Computed values

Sn3Ge2 in R-3m | rVV10 | density of states within about 0.2 eV of the Fermi level 0.541 states/eV per atom
CsCl-type ruthenium aluminide, uniaxially strained by -2.4% along [110] | r2SCAN meta-GGA | density of states within about 0.2 eV of the Fermi level 0.732 states/eV per atom | mean Fermi velocity 5.909 10⁵ m/s | energy relative to the unstrained cell 7.875 meV/atom | uniaxial stress, positive in tension -7.971 GPa
WNbC in P3m1 | GGA-PBEsol | density of states within about 0.2 eV of the Fermi level 0.355 states/eV per atom | mean Fermi velocity 6.379 10⁵ m/s | Drude plasma energy (mean over directions) 5.679 eV | Drude plasma energy (in the basal plane) 5.462 eV | Drude plasma energy (along c) 6.091 eV | resistivity times mean free path, ρλ (mean over directions) 10.61 10⁻¹⁶ Ω m²
BaTi2ZrO6 in R32, under 6 GPa pressure | GGA-PBE | density of states within about 0.2 eV of the Fermi level 0.477 states/eV per atom | spin polarisation near the Fermi level 48.64 % | largest spin moment on one atom 0.532 μB
V2SiC in P4/mmm | GGA-PBE | density of states within about 0.2 eV of the Fermi level 0.760 states/eV per atom | mean Fermi velocity 3.567 10⁵ m/s | shear modulus (Hill average) 88.96 GPa | Young's modulus (Hill average) 230.5 GPa | elastic constant C11 319.7 GPa | elastic constant C12 172.8 GPa
RuNi2Si6 in P-3m1 | GGA-PBEsol | density of states within about 0.2 eV of the Fermi level 0.262 states/eV per atom
α-tin monoxide, under biaxial strain of -1.6% in the (001) plane | revPBE+D3(BJ) | density of states within about 0.2 eV of the Fermi level 0.065 states/eV per atom | energy relative to the unstrained cell 4.816 meV/atom | mean in-plane stress, positive in tension -2.700 GPa
NbMoN2 in P63/mmc | GGA-PBE | density of states within about 0.2 eV of the Fermi level 0.312 states/eV per atom